compound	symmetry	system	functional	result
Co4Ni3Cu	P2/m	+2% uniaxial deformation along [010]	SevenNet-l3i5 (machine-learned potential)	volume per atom 11.1 Å^3/atom
NiAu4	I4/mmm	-	r2SCAN+rVV10	average DOS within approximately ±0.2 eV of the Fermi level 0.457 states/eV per atom
Ta10Nb3	P-1	3 GPa	DFT-r2SCAN	volume per atom 17.8 Å^3/atom
silicon monotelluride	Cmc2_1	relaxed from Cmc2_1	BEEF-vdW	VRH shear modulus G 12.83 GPa; E_Hill 31.01 GPa; Poisson's ratio ν_H in the Hill approximation 0.208
Si4AsN3O2	P1	P1 order with 42% unlike pairs	MACE-MPA-0 (machine-learned potential)	energy measured from that of the P1 ordering with an unlike-pair fraction of 54% -28.85 meV/atom
TiMoTaC3	P3m1	-2% uniaxial deformation along [0001]	DFT-r2SCAN	strain averaged over the two transverse directions 0.536 %
C11H17NO3	P1	-	G0W0+BSE	E_b^exc of the direct-exciton ground state 2.257 eV; lowest dipole-allowed exciton energy 5.965 eV; real part of the complex refractive index at 589 nm with excitonic effects 1.583
NbPt3S3Se5	P3m1	-	r2SCAN+D3(BJ)	average DOS within approximately ±0.4 eV of the Fermi level 0.293 states/eV per atom
In7P2As3Sb2	R3m	+0.5% uniaxial deformation along [0001]	DFT-r2SCAN	volume per atom 29.6 Å^3/atom
NiPtAgCuAl4	Pmm2	-	EAM (force field)	lowest q = 0 optical phonon frequency ν_opt (minus sign if imaginary) 83.09 cm^-1
Li2MgSn	F-43m	-	revTPSS	volume per atom 19.4 Å^3/atom
Na2AgAuS2	P-6m2	-	DFT (LDA)	heat of formation -0.61 eV/atom
Ag2CuSbS4	I-42m	-	PET-MAD-S 1.6 (machine-learned potential)	VRH shear modulus G 17.40 GPa; E_Hill 47.58 GPa; C11 69.67 GPa; C12 50.65 GPa; C13 54.55 GPa; C33 84.26 GPa
Au2CuSnTe4	I-42m	-	DFT-PBEsol	lowest q = 0 optical phonon frequency ν_opt (minus sign if imaginary) 38.41 cm^-1
Gd2MnIr4As3	P-4m2	-	DFT-r2SCAN	calculated band gap 0.00 eV
Zr2CoNiSi2	C2/m	-	DFT-r2SCAN	a-axis length 9.629 Å; cell length b 3.600 Å; unit-cell parameter c 5.089 Å; crystal density 6.706 g/cm^3; average distance from each atom to its closest neighbor 2.463 Å; lattice parameter β (conventional cell) 90.23 °